crystal & method & remark & reaction energy (each species adsorbed separately) [eV] \\
\hline
Si(CH$_3$)$_2$(OH)* dissociation into Si(CH$_3$)(OH)* and CH$_3$* on Ru(0001) & RPBE//rev-vdW-DF2 & not checked against measurements & -0.28 \\